First-principles data

| Crystal | System | Theory | Length of the O–Si bond formed in the reaction, in the product geometry [Å] |
|---|---|---|---|
| β-Si3N4(0001) with 6.0 F and 6.0 NH per nm² | ligand transfer F* + Hacac → acac* + HF, which hands acac to a top Si atom (originally bonded to 3 N and 1 F), 1.50 nm² cell | r²SCAN+rVV10 | 1.65 |